Simulation summary

Q: What does OFR2 give for ZrNbTi2Ge2 [I4mm, #107]?
A: The density of electronic states g(E) within roughly 0.4 eV on either side of the Fermi level is 0.775 states/eV per atom.